Sb₂SO₆ (C2/c, monoclinic) by PBEsol -> lowest Γ-point phonon frequency excluding acoustic modes (imaginary reported as negative) 55.96 cm^-1, average high-frequency dielectric constant 4.777, zero-frequency electronic refractive index (directional average) 2.186
In₃AlAs₂Sb₂ (Cmm2, orthorhombic), [010] axis strained by +1%, remaining dimensions unchanged by HSE06 (remark: without LO-TO splitting) -> highest Γ-point phonon frequency 309 cm^-1
In3BN3P (P3m1), +2% biaxial strain in the (11-20) plane by HSE06 -> calculated bandgap 0.00 eV
InGa₂Te₂Se (Cm, monoclinic), under biaxial strain of -1.5% in the (001) plane by rVV10 (remark: without LO-TO splitting) -> highest Γ-point phonon frequency 261 cm^-1
TaNb₃Se₂ (P4mm, tetragonal), under biaxial strain of -3% in the (001) plane by HSE06+D3(BJ) -> lowest Γ-point phonon frequency excluding acoustic modes (imaginary reported as negative) 80.21 cm^-1
Ta₄AuC₂S (P6̄m2, hexagonal) by r2SCAN+D3(BJ) -> density of states within about 0.2 eV of the Fermi energy 0.308 states/eV per atom
Pt₂In₂B (Immm, orthorhombic) by PBEsol -> lowest Γ-point phonon frequency excluding acoustic modes (imaginary reported as negative) 27.61 cm^-1
ScIn₂AlN₄ (R3̄m, rhombohedral) by PET-MAD-S 1.6 (machine-learned potential) -> formation enthalpy -0.80 eV atom⁻¹